Calculated properties

binary-encounter-Bethe (BEB) theory on Hartree-Fock orbitals with an ωB97M-V threshold gives gaseous La(iPr-fmd)3 (name: tris(N,N'-diisopropylformamidinato)lanthanum) (remark: not checked against measurements) an electron-impact ionization rate coefficient (Maxwellian electrons, kT = 2 eV) of 2.6e-15 m³/s, an electron-impact ionization rate coefficient (Maxwellian electrons, kT = 3 eV) of 1.6e-14 m³/s, an electron-impact ionization rate coefficient (Maxwellian electrons, kT = 5 eV) of 9.2e-14 m³/s and an electron-impact ionization rate coefficient (Maxwellian electrons, kT = 10 eV) of 4.7e-13 m³/s.